Simulation summary

We ran r2SCAN+rVV10 on GaKRb₂As₂ in Ibam and found that its distance to the next valence band is 0.07 eV. We ran DFT-r2SCAN on Zn2GeSiAs4 in I-4 and found that its distance to the next valence band is 0.01 eV. When NiH₆I₂ in C2/m is calculated with r2SCAN+rVV10, the distance to the next valence band is 0.00 eV. We ran r2SCAN+rVV10 on Ba₃OTe₂ in Pnma and found that its distance to the next valence band is 0.00 eV. We ran r2SCAN+rVV10 on Rb3NaCe2S6 in C2/m and found that its distance to the next valence band is 0.00 eV. When CaN₂H₆Cl₂ in Imma is calculated with r2SCAN+rVV10, the distance to the next valence band is 0.35 eV. We ran DFT-r2SCAN on ScAgSe₂ in R3m and found that its distance to the next valence band is 0.00 eV. We ran DFT-r2SCAN on CuLi₃Na₂O₄ in C2/m and found that its distance to the next valence band is 0.19 eV.